Simulation summary

Task: estimate the r2SCAN-D4//PBE0-D3(BJ) result for the gas-phase reaction [MoI5]2 → 2 MoI5 (remark: not checked against measurements; a ground state's spin is unsure).
Answer: dissociation enthalpy at 298 K 38.6 kJ/mol

Q: What does ωB97M-V//PBE0-D3(BJ) give for the gas-phase reaction [BH2(NEtMe)]2 → 2 BH2(NEtMe) (remark: not checked against measurements)?
A: The dissociation enthalpy at 298 K is 83.3 kJ/mol, the Gibbs energy of reaction at 298 K and 1 bar is 16 kJ/mol, the Gibbs energy of reaction at 500 K and 1 bar is -29 kJ/mol and the Gibbs energy of reaction at 700 K and 1 bar is -74 kJ/mol.